regular Si–Si bond with an extra F near the interface of SiO$_2$ on Si$_{0.75}$Ge$_{0.25}$(001) strained to the silicon lattice, depth in Si$_{0.75}$Ge$_{0.25}$ = 1.6 Å, relative to interface 1; HSE06 (remark: one site in one model; a metastable level; its depth differs with its charge; this method missed its lab check); +1/0 CTL relative to the Si$_{0.75}$Ge$_{0.25}$ VBM 0.85 eV; 0/-1 CTL relative to the Si$_{0.75}$Ge$_{0.25}$ VBM 0.33 eV
near-interface Si vacancy, HfO$_2$/SiO$_2$ on (001) Si$_{0.75}$Ge$_{0.25}$ strained to the Si lattice, site 3.1 Å inside Si$_{0.75}$Ge$_{0.25}$ from interface 4, where the lower (001) face of Si$_{0.75}$Ge$_{0.25}$ meets SiO$_2$, with 2 Ge and 2 Si nearest neighbours; r2SCAN (remark: one site in one model; a nearby site is lower; a lower state of another sort isn't counted; not converged with the cell's size; the same calculation in HSE06 missed its lab check); 0/-1 CTL relative to the Si$_{0.75}$Ge$_{0.25}$ VBM 0.04 eV
N on Si's site near the interface of pseudomorphic Si0.75Ge0.25 on Si(001), 0.3 Å into Si$_{0.75}$Ge$_{0.25}$ from interface 1, local environment 1 Ge + 3 Si; r2SCAN (remark: one site in one model; one charge is only metastable; the same calculation in HSE06 missed its lab check); +1/0 CTL relative to the Si$_{0.75}$Ge$_{0.25}$ VBM -0.18 eV